DFT results

[r2SCAN+rVV10] free-standing α-Al2O3(0001) thin film (corundum, R-3c, 7 cation layers), indexed on a 4.8 × 4.8 × 13.0 Å cell, 2×2 cell, bare, doped with 1 Sc for Al per 78 Å² cell, dopants in the second cation layer (remark: not checked against measurements): ⟨ECoN⟩ of Sc = 6.0, average Sc bond length = 2.045 Å, mean net atomic charge of Sc from Bader analysis = 2.08 e, mean per-bond change in bond vector at large distances from the dopants = 0.00 Å